Computed values

formula & system & functional & remark & result \\
\hline
bare Ru(0001) & band of the bend of CH bonded to two C and Ru (mixed with the C-C stretch of CH bonded to two C and Ru; the 5th highest in wavenumber of 7 such; one mode per cell) at the reacting site after the step RuCp2 → Ru(C5H5)* + C5H5*, 1.0 nm² cell & rev-vdW-DF2 & such values missed their lab check in r2SCAN+rVV10; the product may have lower forms & harmonic wavenumber 935 cm-1 \\
ZnO(0001) (wurtzite, hydroxylated, 5.6 bridging OH/nm²) & C atom (in C4H10AlO; bonded to 3 H and Al) of the adsorbed product of the step O-H* + AlMe2(OiPr) → O-AlMe(OiPr)* + CH4, coverage 0.92 × 10¹⁴ cm⁻² & r2SCAN+rVV10 & the slab has an unscreened polarization field; the product may have lower forms & shortest bond length C-H 1.09 Å; longest bond length C-H 1.10 Å; bond length C-Al 1.96 Å; height above the adsorbate-free surface's top heavy atom 3.1 Å \\
BBr$_{3}$* → BBr$_{2}$* + Br* on Mo(111) & - & rev-vdW-DF2 & not checked against measurements & reaction energy (each species adsorbed separately) -0.75 eV \\
(0001) GaN capped with Al$_{2}$O$_{3}$ & Ga atom (bonded to 3 N at 1.91 to 1.93 Å and 1 O at 1.99 Å; 3.9 Å from the defect's centre; 0.9 Å into the GaN from the interface at the Ga face (0001) of GaN) at an O vacancy with added H (charge +3; 2.7 Å into the amorphous Al2O3 from the interface at the Ga face (0001) of GaN) in a stack & HSE06 ΔSCF & atoms' shifts narrowly missed their lab check; one small model of the interface; the glass has partly ordered; includes a wider rearrangement of the stack; atoms move off their sites; the passivant doesn't stay bonded at the defect & core-level Ga 2p binding-energy shift (relative to the same atom without the defect) 1.21 eV \\